Simulation summary

compound, system, method, remark, result
gas-phase protolysis Pt(CH3)(cod)F + HF → Pt(cod)F2 + CH4, "cod: 1,5-cyclooctadiene", ωB97X-D3(BJ), -, "bond length r(Pt–C) (reactant 1, reacting bond) 2.03 angstrom; first-reactant Mayer bond order for the Pt–C bond that undergoes reaction 0.94; Pt Hirshfeld charge (first reactant) 0.44 e; second reactant's reacting H–F bond length 0.93 angstrom; MBO of the reacting H–F bond in reactant 2 0.97"
amorphous indium gallium zinc oxide with an atomic ratio of In:Ga:Zn = 2:3:1, "Zn atom (bonded to 4 O; 3.23 Å from the defect) at interstitial H (charge +1; as a hydroxyl; nearest metals Ga at 2.3 Å, Zn at 2.5 Å, In at 2.6 Å, Ga at 3.0 Å and In at 3.2 Å)", r²SCAN, "such values missed their lab check; a learned potential made the glass; the sign means little, as η is near 1", electric quadrupole interaction constant C_Q(⁶⁷Zn) -7.0 MHz; EFG asymmetry parameter η 0.98
"CF2 adsorbed on AlN(10-10), with one NH2 on each top Al and one H on each top N", "coverage 1.08 per nm², intact", r²SCAN+rVV10, "at best metastable, as a reacted form is lower in r2SCAN+rVV10", "total Bader charge summed over the adsorbate atoms, net of nuclear charge -0.35 e; adsorption-induced vacuum level shift 0.67 eV"
Ga-Zn-O in the amorphous phase (Ga:Zn at. ratio 2:1), "O atom (bonded to 1 Ga and 2 Zn; 3.54 Å from the defect) at an O vacancy (charge 0; the missing O was bonded to 2 Ga and 2 Zn; nearest metals Zn at 2.1 Å, Ga at 2.2 Å, Ga at 2.2 Å, Zn at 2.3 Å and Ga at 3.5 Å)", r²SCAN, not checked against measurements; a learned potential made the glass; with the core hole its sign may differ, initial-state O 1s core-level binding energy shift relative to the O average in the defect-free film -0.60 eV; initial-state O 1s core-level binding energy shift relative to the same atom in the defect-free structure -0.30 eV
reaction Ru(C6H6)(chd)(g) + 3/2 HCHO(g) → Ru(s) + C6H6(g) + 3 C2H2(g) + 3/2 CO(g) + 5/2 H2(g), "chd: 1,3-cyclohexadiene", rev-vdW-DF2, "this method missed its lab check, putting depositions too far uphill", ΔE_rxn (electronic) 6.73 eV; Gibbs free energy of reaction at 200 °C and 1 bar partial pressure of each gas 2.04 eV; Gibbs free energy of reaction at 300 °C and 1 bar partial pressure of each gas 1.21 eV; Gibbs free energy of reaction at 400 °C and 1 bar partial pressure of each gas 0.38 eV
N diffusion along the Σ3 (111)[1-10] symmetric tilt grain boundary in fcc Cu, -, PBEsol, the same calculation in r2SCAN missed its lab check, "energy of N in the substitutional position above its ground-state configuration there 0.92 eV; relative energy of interstitial N, referenced to the most stable N state there 0.00 eV"
amorphous Ga-Zn oxide (Ga:Zn = 5:1), "O atom (bonded to 3 Ga at 1.81 to 2.09 Å), defect-free, quenched sample 6", HSE06 on r²SCAN geometries, such values missed their lab check; a learned potential made the glass, NQCC C_Q for ¹⁷O 4.09 MHz
amorphous indium gallium zinc oxide with an atomic ratio of In:Ga:Zn = 2:1:1, "O atom (bonded to 2 In, 1 Ga and 1 Zn; 3.33 Å from the defect) at an O vacancy with one H 3.4 Å away (charge -1; as H on metal; the missing O was bonded to 3 In and 1 Zn; the metals nearest to the vacant site are Ga at 1.6 Å, In at 1.7 Å, In at 2.4 Å, Zn at 3.0 Å and In at 3.6 Å)", r²SCAN, "not checked against measurements; a learned potential made the glass; metals trap two of the electrons, and in HSE06 such forms are almost never as stable as charge +1; without the cell's charged background, about 0.2 eV higher per unit of positive charge; with the core hole its sign may differ", initial-state O 1s core-level binding energy shift relative to the O average in the defect-free film 0.83 eV; initial-state O 1s core-level binding energy shift relative to the same atom in the defect-free structure 0.24 eV